DFT results

amorphous InGaZnO4, O atom (bonded to 1 In and 3 Zn; 3.35 Å from the defect) at interstitial H (charge +1; as a hydroxyl; nearest metals Zn at 2.3 Å, Zn at 2.6 Å, Zn at 2.6 Å, Zn at 2.7 Å and Ga at 2.8 Å) | LAK on r²SCAN geometries (remark: such values missed their lab check; a learned potential made the glass) | NQCC C_Q for ¹⁷O: 3.26 MHz